DFT results

[r²SCAN+rVV10] β-phase Si3N4 (0001) surface with areal densities of 6.0 NH2/nm² and 6.0 NH/nm², band of the Si-N stretch of NH2 bonded to Si (mixed with the motion of the slab's own bonds; rock of NH2 bonded to Si; 7 modes per cell) at the reacting site after the step N-MoF5* + NH3 → N-MoF4(NH2)* + HF (earlier: MoF6 binds at N-H and loses F as HF; one surface proton had also moved), lateral cell size 1.5 nm² (remark: such values missed their lab check in r2SCAN+rVV10; the product may have lower forms): harmonic wavenumber of the band's lowest mode = 845 cm-1, harmonic wavenumber of the band's highest mode = 913 cm-1, harmonic wavenumber (as seen by a field normal to the surface) = 887 cm-1, harmonic wavenumber (as seen by a field parallel to the surface) = 882 cm-1